Simulation summary

the gas-phase dissociative ionization e⁻ + V(O)Me3 → V(O)Me2 + CH3⁺ + 2 e⁻ | r2SCAN-D4//ωB97X-D3(BJ) (remark: not checked against measurements) | thermochemical threshold energy at 0 K: 12.65 eV